Simulation summary

Crystal, Symmetry, System, Functional, Defect formation energy at mid-gap under the most favorable growth conditions [eV], "Gold interstitial defect formation energy relative to the pure element, with the Fermi level at midgap [eV]"
N₈Si₅Sr₂, "Pmn2₁, #31", Auᵢ defect, "the study of a defect (r2SCAN, against HSE06's band edges)", 5.23, 5.11